bare AlN(10-10), band of the antisymmetric Al-N stretch of N bonded to three Al and Si (mixed with the Si-C stretch of CH3 bonded to Al and Si; the lower in wavenumber of 2 such; one mode per cell) at the reacting site after the step SiMe3(NMe2) → SiMe3* + NMe2*, 0.9 nm² cell
functional: r²SCAN+rVV10
remark: not checked against measurements; the product may have lower forms
infrared intensity (per cell, field normal to the surface): 2.2 km/mol